Simulation summary

r²SCAN gives Nb at the Zr position neighboring N at the O position (NbZr–NO) in monoclinic ZrO2 [P21/c, #14] (charge 0, on the O site with 4 Zr at 2.15 to 2.27 Å) a Bader charge on a single Zr atom at 2.8 Å from the defect centre of 2.63 e, a Bader charge on a single Zr atom at 3.1 Å from the defect centre of 2.64 e, a Bader charge on a single O atom at 3.1 Å from the defect centre of -1.28 e, a Bader charge on a single O atom at 3.2 Å from the defect centre of -1.29 e, a partial charge q from Bader analysis of one O atom 3.4 Å away from the defect center, the lower in signed value of 2 types there of -1.36 e and an O Bader charge averaged over 2 atoms of the type with the higher signed value among 2 types 3.4 Å from the defect center of -1.29 e.